Calculated properties

Compound	Case	Functional	Remark	Result
polar Pca2₁ phase of HfO2 with 6.25 cat.% Sr and compensating vacancies on 3.12% of O sites	(111) thin film under +2% epitaxial strain, equal biaxial, one Hf30Sr2O62 SQS supercell, single-domain, Cartesian 1 along the longest lattice vector of the polar cell, 3 along +P with fluorite as the zero of polarization	LDA	not checked against measurements; the polar phase is strongly distorted	e33 piezoelectric coefficient -1.01 C/m²; e31 piezoelectric coefficient -0.95 C/m²; e32 piezoelectric coefficient -1.46 C/m²; e15 piezoelectric coefficient -0.09 C/m²; e24 piezoelectric coefficient 0.52 C/m²
pristine α-Al2O3(0001)	etch step *AlF + HF(g) → *AlF-F + H (on 1 O) (HF splitting its H-F bond; once the site has reacted with 1 HF), simulation cell with a 1.37 nm² cross-section parallel to the surface	RPBE//r²SCAN+rVV10	not checked against measurements; a barrierless path may exist	ΔE‡ relative to the adsorbed state 0.68 eV; E_TS relative to the separated reactants 0.30 eV; reverse activation energy 0.25 eV